Simulation summary

| Formula | Space group | System | Method | Result |
|---|---|---|---|---|
| LaI$_{3}$ (lanthanum triiodide) | Cmcm, no. 63 | temperature: 300 | Boltzmann equation in PET-MAD (on a structure that the potential relaxed and DFT didn't) | phonon mean free path at 50% cumulative lattice thermal conductivity at 300 K (BTE, machine-learning potential) 11.2 nm |
| sodium lutetium scandium oxide Na$_{2}$LuScO$_{4}$ | R$\bar{3}$m, no. 166 | temperature: 300 | Boltzmann equation in PET-MAD (on a structure that the potential relaxed and DFT didn't) | phonon mean free path at 50% cumulative lattice thermal conductivity at 300 K (BTE, machine-learning potential) 17.8 nm |
| Ti-Ir-Au-Sn compound Ti$_{2}$IrAuSn$_{2}$ | P$\bar{4}$m2, no. 115 | temperature: 300 | Boltzmann equation in PET-MAD (on a structure that the potential relaxed and DFT didn't) | phonon mean free path at 50% cumulative lattice thermal conductivity at 300 K (BTE, machine-learning potential) 89.9 nm |
| Li$_{2}$CN$_{2}$ (lithium carbodiimide) | I4/mmm, no. 139 | temperature: 300 | Boltzmann equation in PET-MAD (on a structure that the potential relaxed and DFT didn't) | phonon mean free path at 50% cumulative lattice thermal conductivity at 300 K (BTE, machine-learning potential) 16.8 nm |
| MgPtO3 | R-3 | temperature: 300, grain: 20 | Boltzmann equation in PET-MAD (on a structure that the potential relaxed and DFT didn't) | phonon mean free path at 50% cumulative lattice thermal conductivity at 300 K (BTE, machine-learning potential) 62.6 nm; mean phonon thermal conductivity κ$_{ph}$ at 300 K and 20 nm grain size from the Boltzmann transport equation with a machine-learned interatomic potential 5.4 W m-1 K-1 |
| gold scandium indium sulfide Au$_{2}$ScInS$_{4}$ | P2/m, no. 10 | temperature: 300 | Boltzmann equation in PET-MAD (on a structure that the potential relaxed and DFT didn't) | phonon mean free path at 50% cumulative lattice thermal conductivity at 300 K (BTE, machine-learning potential) 81.3 nm |
| Zn2GaTaN4 | I-42m | temperature: 300, grain: 20 | Boltzmann equation in PET-OMAD (on a structure that the potential relaxed and DFT didn't) | phonon mean free path at 50% cumulative lattice thermal conductivity at 300 K (BTE, machine-learning potential) 188.4 nm; mean phonon thermal conductivity κ$_{ph}$ at 300 K and 20 nm grain size from the Boltzmann transport equation with a machine-learned interatomic potential 7.5 W m-1 K-1 |
| barium rhodium tantalum oxide Ba$_{2}$RhTaO$_{6}$ | Fm$\bar{3}$m, no. 225 | temperature: 300 | Boltzmann equation in PET-MAD (on a structure that the potential relaxed and DFT didn't) | phonon mean free path at 50% cumulative lattice thermal conductivity at 300 K (BTE, machine-learning potential) 19.8 nm |
| UO$_{2}$(SeO$_{3}$) (uranyl selenite) | P2$_{1}$/m, no. 11 | temperature: 300 | Boltzmann equation in PET-OMat, on a structure that the potential relaxed and DFT didn't | phonon mean free path at 50% cumulative lattice thermal conductivity at 300 K (BTE, machine-learning potential) 9.7 nm |
| sodium titanium nitride Na$_{2}$TiN$_{2}$ | C2/c, no. 15 | temperature: 300 | Boltzmann equation in PET-MAD (on a structure that the potential relaxed and DFT didn't) | phonon mean free path at 50% cumulative lattice thermal conductivity at 300 K (BTE, machine-learning potential) 8.0 nm |
| Sr3Be2P2F4 | I4/mmm | temperature: 300 | Boltzmann equation in PET-OMAD (on a structure that the potential relaxed and DFT didn't) | phonon mean free path at 50% cumulative lattice thermal conductivity at 300 K (BTE, machine-learning potential) 11.2 nm |
| NaCo₂AuO₄ | P-6m2, #187 | temperature: 300 | Boltzmann equation in PET-MAD (on a structure that the potential relaxed and DFT didn't) | phonon mean free path at 50% cumulative lattice thermal conductivity at 300 K (BTE, machine-learning potential) 47.3 nm |
| LaAuO2 | R-3m | temperature: 300 | Boltzmann equation in PET-MAD (on a structure that the potential relaxed and DFT didn't) | phonon mean free path at 50% cumulative lattice thermal conductivity at 300 K (BTE, machine-learning potential) 51.8 nm |